First-principles data

We ran GGA-PBEsol on In3P2As in I-4m2 and found that its ΔE relative to the P-4m2 ordered structure (44% unlike pairs) is 0.001 meV/atom.